DFT results

## tetragonal Pd3Cu2Zn in P4/mmm
r²SCAN results
states at the Fermi level per eV per atom of its element (Pd 4d): 0.13
states at the Fermi level per eV per atom of its element (Cu 3d): 0.14
states at the Fermi level per eV per atom of its element (Zn 3d): 0.005

## monoclinic Sc3Cu4Ga7 in C2/m
r²SCAN results
elastic constant (C46): -4.2 GPa

## hexagonal Sn5Bi in P6/mmm
r²SCAN results
states at Fermi level with spin-orbit coupling: 0.45 per eV per atom

## SnAs3 in R-3m
r²SCAN results
electrons per atom (filled shells, Sn 5s): 1.6
band centre from the Fermi level (filled shells, Sn 5s): -6.92 eV
electrons per atom (filled shells, Sn 5p): 2.1
band centre from the Fermi level (filled shells, Sn 5p): -3.97 eV
electrons per atom (filled shells, As 4s): 1.7
band centre from the Fermi level (filled shells, As 4s): -11.05 eV